* Ca-doped polar orthorhombic ZrO2 (Pca2₁) with Ca on 3.12% of cation sites and charge-compensating vacancies on 1.56% of O sites, 0 GPa, Zr31CaO63 quasirandom supercell, single configuration: PBEsol (remark: not checked against measurements) Hill bulk modulus 203 GPa, Hill shear modulus 96 GPa
* CH3-terminated amorphous SiO2 (4.1 Si-CH3 nm⁻²), C atom (in a molecule with no bond to the surface; bonded to N and 2 C) of intact adsorbed aniline, at a coverage of 0.69/nm²: HSE06 ΔSCF on r2SCAN+rVV10 geometries (remark: its lab check passed, but had no case like this; one small patch, and a learned potential made the glass) core-level C 1s binding energy (from the vacuum level of the adsorbate-free surface, calibrated to one measured line) 290.16 eV
* V_Mo–Vac_S defect complex in free-standing monolayer 2H-MoS2: HSE06 highest stable charge 0.00 e, lowest stable charge -1 e
* bare RuO2(110), removal of one surface atom as Ru(g), 1.18 nm² cell: r2SCAN+rVV10 (remark: not checked against measurements; an upper bound) removal energy (at the easiest site found, with any ligands taken from the surface) 8.70 eV
* Ta (tantalum metal) (space group #229), silver on a tantalum site at a coherent twin boundary (CTB) on (112), with an in-plane translation away from the ideal structure: PBEsol on r2SCAN geometries (remark: not checked against measurements) segregation energy (on the site nearest the fault plane, negative if bound) -0.042 eV
* a-HfO2 with a surface OH coverage of 6.7 per nm², reaction O-[C5H13O2Si]* + Hf(OtBu)4 → O-Hf(OtBu)3* + [C5H13O2Si]OtBu* (Hf(OtBu)4 = tetrakis(tert-butoxo)hafnium) at a full inhibitor layer of trimethoxy(propyl)silane (bound by Si(nPr)(OMe)3 + H* → SiC5H13O2* + CH4O; 2.5 per nm²), less one molecule per cell,, slab cell with a surface area of 1.19 nm²: ωB97M-V//r2SCAN+rVV10 (remark: not checked against measurements; an unconfirmed saddle; crowded by its periodic images; one patch of a glass that a learned potential made) activation barrier (from the adsorbed state) 1.40 eV
* non-crystalline In–Ga–Zn oxide with [In]:[Ga]:[Zn] = 1:3:6, O atom (neighbours Ga at 1.84 Å (which has 4 O), Zn at 2.04 Å (4 O), Zn at 2.06 Å (4 O), In at 2.20 Å (6 O); 3.68 Å from the defect) at an O vacancy (charge +2; the missing O was bonded to 2 In, 1 Ga and 1 Zn; nearest metals In at 2.0 Å, Zn at 2.2 Å, Ga at 2.3 Å, In at 2.7 Å and Zn at 3.3 Å), smeared by 1 eV, energy axis anchored to the peak position measured for ZnO: r2SCAN with a full core hole (remark: not checked against measurements; a learned potential made the glass; includes a lasting rearrangement of the glass) peak cross-section of the O K-edge absorption (1st of 3 peaks) 1.23 Mb, peak cross-section of the O K-edge absorption (2nd of 3 peaks) 1.00 Mb, peak cross-section of the O K-edge absorption (3rd of 3 peaks) 0.54 Mb
* gaseous SnBr4, name: tin tetrabromide: ωB97M-V//ωB97X-D3(BJ) change in the cation's energy on relaxing from the neutral's geometry -0.82 eV, change in the anion's energy on relaxing from the neutral's geometry -0.97 eV
* RuAl (ruthenium aluminide) (space group #221), V_Al^{×} defect, after reconstruction, one Ru atom transferred from its own sublattice to the Al sublattice, pure aluminum as the reference for the removed Al: r2SCAN+rVV10 on rescaled r2SCAN geometries (remark: not checked against measurements) formation energy 3.97 eV
* 0.25 ML O(hcp)/Ru(0001)-(2×2), Si atom (bonded to 4 O) of intact adsorbed Si(OEt)4, at a coverage of 0.99/nm²: PBEsol ΔSCF on r2SCAN+rVV10 geometries (remark: its lab check passed, but had no case like this; the hole is probably overscreened in this small cell) core-level Si 2p3/2 binding energy (from the Fermi level, calibrated to one measured line) 102.61 eV
* (100) HfF4, reaction HfH4* → Hf vacancy + HfH4(g) at a top Hf atom (originally bonded to 6 F), A = 1.52 nm² per surface cell: HSE06-D3(BJ)//r2SCAN+rVV10 (remark: not checked against measurements) desorption energy of the etch product 4.14 eV
* S segregant at the Al-terminated Rh(111)/α-Al2O3(0001) coincidence interface, 1 solute per 0.75 nm², 3:1 surface unit cell match, twist angle 30°, Al2O3 strain -2.2% and -2.2%: r2SCAN (remark: this method missed its lab check; an idealized interface, with no sites tried inside the Al2O3; the cell's two interfaces act on each other across the thin layer; the host has moments that may be an artifact) Rice-Wang change in the work of separation per solute atom (negative if embrittling) (solute on the Rh fracture surface) -2.38 eV, change in the work of separation per area (solute on the Rh fracture surface) -0.51 J/m²